| Crystal | Symmetry | Case | Theory | Remark | Result |
|---|---|---|---|---|---|
| MgO | Fm-3m | Sr on Mg's site, neutral, 1e20 defects/cm³ | HSE06 (partly with r2SCAN force constants) + T-matrix and Boltzmann transport | the same calculation in r2SCAN missed its lab check | mean phonon-defect scattering rate from the mass change alone (2 THz) 0.86 ns⁻¹; mean phonon-defect scattering rate from the mass change alone (3 THz) 7.7 ns⁻¹; mean phonon-defect scattering rate from the mass change alone (4 THz) 72 ns⁻¹; mean phonon-defect scattering rate from the mass change alone (6 THz) 120 ns⁻¹; mean phonon-defect scattering rate from the mass change alone (8 THz) 32 ns⁻¹; mean phonon-defect scattering rate from the mass change alone (12 THz) 20 ns⁻¹ |
| a-In–Ga–Zn–O with cation ratio In:Ga:Zn = 1:1:2 | - | 36 Zn atoms, defect-free, quenched sample 5 | r2SCAN meta-GGA | such values missed their lab check; a learned potential made the glass | mean size of the quadrupole coupling C_Q of ⁶⁷Zn (over all) 21.8 MHz; mean size of the quadrupole coupling C_Q of ⁶⁷Zn (over the 31 bonded to 4 O) 21.4 MHz; mean size of the quadrupole coupling C_Q of ⁶⁷Zn (over the 4 bonded to 5 O) 17.0 MHz |